When orthorhombic In4Al2B2Sb5As3 [Imm2] is calculated with r²SCAN+rVV10 (remark: doubtful: it includes the strain energy of another functional's geometry), the mixing energy relative to In2AlBAs4 and In2AlBSb4 in the Amm2 structure is 63.65 meV per atom. We ran CHGNet 0.3.0 (machine-learned potential) on the (10-10) surface of TiCrAs [P-62m] (17.0 Å film) and found that its γ_surf is 1.05 J/m^2. When a neutral antimony monovacancy (V_Sb) in cubic Cu3SbSe4 [P-43m] (supercell size: 32 atoms) is calculated with PBEsol, the density of states N(E) averaged over approximately E_F ± 0.4 eV is 0.588 states/eV per atom. When a chlorine-on-carbon substitution (Cl_C) (next to 6 Zr) in triclinic zirconium titanium carbide (Zr5TiC6) [P-1] (1/18 substitution) is calculated with BEEF-vdW, the density of states N(E) averaged over approximately E_F ± 0.4 eV is 0.197 states/eV per atom. When the (100) surface of RhAu8 [I4/mmm] (8.6 Å film) is calculated with r2SCAN, the average nearest-neighbor distance is 2.779 Å, the film thickness (nucleus to nucleus) is 7.030 Å and the shortest interatomic distance d_min is 2.714 Å. When CoNi2Cu2 [P-3m1] is calculated with PBEsol, the speed of sound (shear waves, polycrystal) is 3.046 km s⁻¹ and the Debye temperature derived from elastic moduli is 459.9 K. When a bismuth-on-phosphorus substitution (Bi_P) (site 4 of 8) in monoclinic tantalum niobium phosphide (Ta3Nb5P8) [Cm] (1/16 substitution) is calculated with PBEsol, the energy of substitution is 4.08 eV. When a titanium-on-lutetium substitution (Ti_Lu) in scheelite-type LuVO4 (1/4 substitution) is calculated with WC (remark: doubtful: it includes the strain energy of another functional's geometry), the energy of substitution is 2.94 eV. When tetragonal TaMnPt6 intermetallic [P4/mmm] is calculated with PBEsol, the magnetic moment per atom is 0.59 Bohr magnetons per atom. We ran r²SCAN+D3(BJ)-ATM on a neutral gallium monovacancy (V_Ga) (site 5 of 5) in rhombohedral gallium aluminum phosphide (Ga5Al2P7) [R3m] (42-atom simulation cell, with respect to the elemental phases) (remark: doubtful: it includes the strain energy of another functional's geometry) and found that its E_f is 5.01 eV. When neutral platinum on the tin site (Pt_Sn) in orthorhombic Pt2GeSn [Pmmn] (supercell size: 32 atoms) is calculated with r2SCAN, the mean outward relaxation of the nearest neighbours around the defect is 0.014 Å and the largest host-atom relaxation distance is 0.086 Å. We ran rev-vdW-DF2 on monoclinic Sb2OSSe [C2/m] and found that its Hill-averaged shear modulus G_H is 19.34 GPa, its modulus of elasticity (Hill average) is 47.52 GPa and its polycrystalline Poisson's ratio ν (Hill average) is 0.228. We ran r2SCAN on the (001) facet of orthorhombic vanadium tungsten silicide (VW2Si6) [C222] (d_slab = 19.3 Å) and found that its γ_surf is 2.22 J/m^2. When the (101) facet of tetragonal cobalt silicide (Co5Si) [P4/mmm] (d_slab = 9.9 Å) is calculated with r2SCAN, the γ_surf is 2.48 J/m^2. We ran PBEsol on orthorhombic hafnium zirconium nitride (Hf2ZrN) [Cmmm] and found that its speed of sound (shear waves, polycrystal) is 2.535 km s⁻¹ and its Debye temperature derived from elastic moduli is 326.1 K. We ran r2SCAN on cubic K2GeF6 (110) (d_slab = 11.6 Å) and found that its electron affinity is 1.81 eV.